Simulation summary

According to r2SCAN+D3(BJ), K$_{4}$InCl$_{5}$ in I4/m (remark: doubtful) has a direction-averaged hole mass m$_{h}$ (harmonic mean) of 0.915 mₑ.